First-principles data

[r2SCAN meta-GGA] trigonal Cr2V3Se6 (P312, #149) (remark: the magnetic order is undecided): net magnetic moment = 0.27 μB per atom
[DFT (PBE)] Ba2Ca4Br9Cl3 (Pm): net magnetic moment = 0.00 μB per atom
[r2SCAN meta-GGA] cubic V6OsSi (Pm-3, #200): net magnetic moment = 0.00 μB per atom
[r2SCAN+rVV10] hexagonal Ca3N (P6_3/mcm, #193): net magnetic moment = 0.00 μB per atom